{"compound": "polar orthorhombic (Pca21) HfO2 with Mn on 6.25% of the cation sites and compensating vacancies on 3.12% of the O sites", "system": "fully relaxed, one Hf30Mn2O62 special quasirandom structure (SQS), single-domain, x_1 along the long axis and x_3 along P, with P referenced to fluorite", "method": "hybrid DFT (HSE06)", "remark": "not checked against measurements", "C11 [GPa]": 344, "C22 [GPa]": 384, "C33 [GPa]": 392, "C23 [GPa]": 127, "C13 [GPa]": 102, "C12 [GPa]": 130}
{"compound": "wurtzite gallium(III) nitride", "system": "Ga-site vacancy neighboring Ge replacing Ga (V(Ga)–Ge(Ga)), charge 0, spin 1, about C1 symmetry, nucleus: Ga with 4 N at 1.93 to 1.96 Å, 3.33 Å from the atom with the most spin", "method": "PBEsol on HSE06 geometries", "⁶⁹Ga nuclear quadrupole coupling eQV_zz/h [MHz]": 10.8, "integrated spin magnetization in the atom's Voronoi volume [electrons]": -0.001}
{"compound": "gas-phase silylation Ir(CH2CHCHCH2)Cp + SiH4 → Ir(CH2CHCHCH2)(SiH3) + CpH", "method": "transition-state theory with Eckart tunneling on PBE0-D3(BJ)//ωB97X-D3(BJ)", "remark": "not checked against measurements; in ωB97M-V at 300 °C it's limited by the products' separation, so only an upper bound", "log10 of the bimolecular rate constant in cm³/(molecule·s) at 100 °C (high-pressure limit)": -34.1, "log10 of the bimolecular rate constant in cm³/(molecule·s) at 200 °C (high-pressure limit)": -28.2, "log10 of the bimolecular rate constant in cm³/(molecule·s) at 300 °C (high-pressure limit)": -24.3, "log10 of the bimolecular rate constant in cm³/(molecule·s) at 400 °C (high-pressure limit)": -21.8}
{"compound": "quartz (silicon dioxide)", "space_group": "P3221, #154", "system": "Cu replacing Si (Cu(Si)), ground-state structure at each charge state q", "method": "hybrid DFT (HSE06)", "remark": "not checked against measurements", "trap level Et − Ev (−/2−) [eV]": 4.33, "linear pressure coefficient of ε(-1/-2) − E_VBM [meV/GPa]": 32, "d[EC − ε(-1/-2)]/dP [meV/GPa]": 73}
{"compound": "pristine monoclinic HfO2(-111)", "system": "surface Hf atom (bonded to 6 O, and to F of the adsorbate; 1.1 Å below the adsorbate-free surface's top heavy atom; one of 2 alike) beside intact adsorbed MoF6, at a coverage of 0.76/nm²", "method": "r2SCAN ΔSCF on r2SCAN+rVV10 geometries", "remark": "its lab check passed, but had no case like this; its calibration, in a metal, may not carry over; at best metastable, as a reacted form is lower; less sure for a transition metal in a compound", "Hf 4f7/2 BE (vs. E_vac of the adsorbate-free surface, one-point calibration to experiment) [eV]": 21.82}
{"compound": "O-deficient orthorhombic Pca2_1 Hf0.75Zr0.25O2 with uncompensated vacancies on 1.56% of the O sites", "system": "stress-free, one Hf24Zr8O63 SQS, homogeneous ferroelectric reversal, oxygen shifting across the cation planes via the Pbcm phase", "method": "DFT-LDA", "remark": "not checked against measurements", "polarization switching barrier [meV per formula unit]": 143.8, "E_reversed − E_initial (dopants fixed in place) [meV per formula unit]": 1.5, "spontaneous polarization Ps (half the switched charge along c) [μC/cm²]": 66.2}
{"compound": "clean TiN (100) facet", "system": "reaction MoF6 → MoF5* + F* at a full inhibitor layer of acetylacetone (enol) (bound by Hacac → C5H7O2* + ½ H2; 3.4 per nm²), in-plane cell area 1.78 nm²", "method": "r2SCAN+rVV10", "d(Mo–F) of the reacting pair at the TS [Å]": 2.52, "d(F–Ti) of the reacting pair at the TS [Å]": 1.86}
{"compound": "a-InGaZnO4", "system": "O atom (neighbours Ga at 1.85 Å (which has 3 O), Zn at 2.01 Å (4 O), Zn at 2.04 Å (4 O), Zn at 2.12 Å (5 O); 3.21 Å from the defect) at an O vacancy (charge +1; the missing O was bonded to 2 In, 1 Ga and 1 Zn; nearest metals Ga at 1.7 Å, In at 2.4 Å, Zn at 2.6 Å, In at 2.8 Å and Zn at 3.2 Å)", "method": "LAK on r2SCAN geometries", "remark": "not checked against measurements; a learned potential made the glass; this form is never the stable one in HSE06", "¹⁷O isotropic hfcc [MHz]": -47.5, "principal ¹⁷O HFCC (smallest in magnitude) [MHz]": -38.7, "principal ¹⁷O hyperfine coupling constant of intermediate magnitude [MHz]": -38.9, "largest-magnitude principal value of the ¹⁷O hyperfine tensor [MHz]": -65.0}
{"compound": "MoF5 + HCl → MoClF4 + HF (gas-phase protonolysis)", "method": "ωB97X-D3(BJ)", "Mo–Cl internuclear separation for the new bond in the first-listed product [Å]": 2.21, "Mo-Cl Mayer BO (bond formed, product 1)": 1.17, "charge on Mo in the first product from Hirshfeld population analysis [e]": 0.98, "r(H–F) for the bond formed in the second product [Å]": 0.93, "Mayer bond order between the newly bonded H and F atoms in the second product": 0.97}
{"compound": "the gas-phase ion-pair formation e⁻ + CF3CHO → CF2CHO⁺ + F⁻ + e⁻", "system": "parent molecule: trifluoroacetaldehyde", "method": "ωB97M-V//ωB97X-D3(BJ)", "remark": "not checked against measurements", "thermochemical threshold at 0 K [eV]": 10.63}
{"compound": "B4 zinc(II) oxide", "system": "Hf replacing Zn (Hf(Zn)), defects of charge +2 at 1 × 10²⁰ cm⁻³, no scattering by free electrons or holes", "method": "r2SCAN + T-matrix and Boltzmann transport", "remark": "this method missed its lab check on dopants that give free carriers; the defect's scattering is probably a little low; the change in the bonds probably reaches beyond the atoms calculated; the longest shear waves are probably too slow", "mean defect-induced phonon scattering rate at 0.5 THz [ns⁻¹]": 1.2, "mean defect-induced phonon scattering rate at 1 THz [ns⁻¹]": 32}
{"compound": "h-BN-like AlN with 8.33% Gd substitution on the cation sublattice, layers constrained to be planar", "system": "0% biaxial strain relative to the wurtzite phase's (0001) plane, one Al44Gd4N48 SQS cell", "method": "DFT (PBEsol)", "remark": "not checked against measurements", "a lattice parameter [Å]": 3.176, "lattice parameter c [Å]": 4.541}
{"compound": "an isolated pair of neutral F and Si atoms", "system": "lowest electronic state found, head-on collision, by centre-of-mass energy", "method": "scalar-relativistic MP2", "remark": "not checked against measurements", "minimum internuclear distance at a collision energy of 1 eV [Å]": 1.177, "minimum internuclear distance at a collision energy of 3 eV [Å]": 1.144, "minimum internuclear distance at a collision energy of 10 eV [Å]": 1.061, "minimum internuclear distance at a collision energy of 30 eV [Å]": 0.933, "minimum internuclear distance at a collision energy of 100 eV [Å]": 0.749, "minimum internuclear distance at a collision energy of 300 eV [Å]": 0.522}
{"compound": "cubic rhodium metal", "space_group": "Fm-3m, #225", "system": "suspended (100)-oriented film, 0.76 nm in thickness,, 4 ML, T = 300 K, I ∥ [011]", "method": "RPBE on rescaled r2SCAN geometries", "remark": "not checked against measurements; functionals differ widely on its moments", "ballistic electrical conductance per unit transverse length [G₀/nm]": 20.0, "conductance per unit cross-section in the ballistic limit [×10¹⁵ S/m²]": 2.01, "specific ballistic conductance (G/A) divided by its bulk value": 0.889, "conductivity relative to bulk at the same constant relaxation time": 0.619, "percentage of ballistic conductance carried by majority-spin electrons [%]": 42}
{"compound": "hydroxylated α-Al2O3(0001) (15.3 bridging OH/nm²)", "system": "surface O atom (bonded to H and Al, and to Al of the adsorbate; donating 2 H bonds to O; 0.2 Å above the adsorbate-free surface's top heavy atom) beside the adsorbed product of the step O-H* + AlEt3 → O-AlEt2* + C2H6, at a coverage of 0.73/nm²", "method": "HSE06 ΔSCF on r2SCAN+rVV10 geometries", "remark": "its lab check passed, but had no case like this; the product may have lower forms", "O 1s BE (vs. E_vac of the adsorbate-free surface, one-point calibration to experiment) [eV]": 536.10, "ΔBE(O 1s) vs. the substrate peak [eV]": 1.94}
{"compound": "amorphous WO3 slab with a surface OH density of 4.1 per nm², modeling the native oxide on tungsten", "system": "reaction O-H* + Hf(NMe2)4 → O-Hf(NMe2)3* + HNMe2 (Hf(NMe2)4 = tetrakis(dimethylamido)hafnium) at a full inhibitor layer of (dimethylamino)trimethylsilane (bound by SiMe3(NMe2) + H* → SiC3H9* + C2H7N; 2.7 per nm²), less one molecule per cell,, in-plane cell area 1.46 nm²", "method": "rev-vdW-DF2//r2SCAN+rVV10", "remark": "not checked against measurements; may be too low, as electrons probably enter the slab's coarsely sampled conduction band; one patch of a glass that a learned potential made", "reaction energy to the adsorbed products, relative to the separated reactants [eV]": 0.00, "net reaction energy with reactants and products at infinite separation [eV]": 0.00}
{"compound": "orthorhombic disilicon dinitride oxide", "space_group": "Cmc21, #36", "system": "Si-site vacancy (V(Si)), N↑ − N↓ equivalent to 1 μB at q = +1 and 0 μB at q = 0", "method": "hybrid DFT (HSE06)", "remark": "such values missed their lab check", "relaxation energy in charge state +1, from the equilibrium geometry of charge state 0 [eV]": 0.97, "S (q = +1, from the q = 0 geometry)": 19, "effective vibrational energy ħΩ of the charge +1 state along the +1/0 configuration coordinate [meV]": 43, "relaxation energy in charge state 0, from the equilibrium geometry of charge state +1 [eV]": 1.19, "S (q = 0, from the q = +1 geometry)": 22, "effective vibrational energy ħΩ of the charge 0 state along the +1/0 configuration coordinate [meV]": 46}
{"compound": "Ruddlesden–Popper (RP) compound Ca3Hf2O7", "system": "(001) film at 0% biaxial strain, space group Cmc21, the ideal Ruddlesden-Popper cell's axes a ≤ b", "method": "r2SCAN+rVV10", "remark": "not checked against measurements", "average Hf polar off-centering along a [Å]": 0.034, "mean Hf polar displacement along the b axis [Å]": 0.034, "average polar displacement of Hf along c [Å]": 0.000, "ionic dipole moment per unit volume from formal charges [μC/cm²]": 12.6}
{"compound": "gas-phase dissociative ionization e⁻ + SnH3(NHMe) → SnH3 + NHMe⁺ (rearranged) + 2 e⁻", "method": "r2SCAN-D4//ωB97X-D3(BJ)", "remark": "not checked against measurements", "thermochemical threshold at 0 K [eV]": 8.73}
{"compound": "H elimination from cyclo[C(CH2CH3)(SiH2)CHCHCHCH]* to give cyclo[C(CH2CH3)(SiH)CHCHCHCH]* + H* on the Si-terminated (011) face of IrSi (b < a < c)", "method": "harmonic transition-state theory on optB88-vdW//rev-vdW-DF2", "remark": "the same calculation in rev-vdW-DF2 missed its lab check on barriers; the saddle has no imaginary mode on a rigid slab", "log₁₀ of the forward rate constant kf (s⁻¹) at 200 °C": 12.2, "log₁₀ of the forward rate constant kf (s⁻¹) at 300 °C": 12.3, "log₁₀ of the forward rate constant kf (s⁻¹) at 400 °C": 12.4, "lg(k_rev/s⁻¹) at 300 °C, site-normalised, unit coverages": 11.7}
{"compound": "the aqueous equilibrium [TiF2(H2O)4]²⁺ + F⁻ ⇌ [TiF3(H2O)3]⁺ + H2O", "method": "ωB97M-V/SMD//B3LYP-D4 with 12 explicit outer waters", "remark": "this method missed its lab check; the method's mean absolute error on like measurements is 1.8 log units", "log K for binding at 25 °C": 7.1, "standard Gibbs free energy change for the reaction at 25 °C [kJ mol⁻¹]": -40.4}
{"compound": "interstitial O in amorphous In-Ga-Zn oxide (In:Ga:Zn = 3:1:1)", "system": "at a site where it rests at charge 0 as a peroxide ion, with O bonded to Zn at 1.96 Å, In at 2.22 Å, In at 2.26 Å, and O bonded to Ga at 2.03 Å, Zn at 2.05 Å, In at 2.59 Å, Fermi level at the conduction band minimum, against ½O2", "method": "DFT (r2SCAN)", "remark": "a learned potential made the glass; not checked against measurements, and a related check on crystals missed; a single hole may be bound too weakly; one site in one model; a lower form of another sort isn't counted", "formation energy in charge state -1 [eV]": 0.25}
{"compound": "amorphous In-Zn mixed oxide with a molar In-to-Zn ratio of 2:1", "system": "O atom (bonded to 2 In and 2 Zn; 3.67 Å from the defect) at interstitial H (charge -1; as a hydroxyl; nearest metals Zn at 2.6 Å, In at 2.7 Å, In at 2.8 Å, Zn at 2.9 Å and In at 3.1 Å)", "method": "HSE06 on r2SCAN geometries", "remark": "such values missed their lab check; a learned potential made the glass; it may ionize in a larger cell; metals trap two of the electrons, and in HSE06 such forms are almost never as stable as charge +1", "¹⁷O QCC (C_Q) [MHz]": -2.97}
{"compound": "(100)-oriented MgO with a clean surface", "system": "ligand transfer O* + SOCl2 → O-SOCl* + Cl*, which hands Cl to a top Mg atom (originally bonded to 5 O), 1.41 nm² slab cell", "method": "r2SCAN+rVV10", "remark": "the ligand ends on another atom", "difference in zero-point vibrational energy between the product and the separated reactants [eV]": 0.05}